Simulation summary

According to r2SCAN shifted to the HSE06 gap, monoclinic Sr₂ZrF₈ (C2/m) has an index of refraction at 589 nm for light polarized perpendicular to the ab-plane of 1.55, a b-axis refractive index at 589 nm of 1.55 and a refractive index at 589 nm for light polarized along a of 1.56.
According to r2SCAN shifted to the HSE06 gap+SOC, monoclinic NaGaUO₅ (C2/c) has a b-axis refractive index at 589 nm of 1.94, a real part of the refractive index at 589 nm with the electric field 4° off the a axis of 1.95 and a refractive index (589 nm, nearly ⊥ ab plane) of 1.99.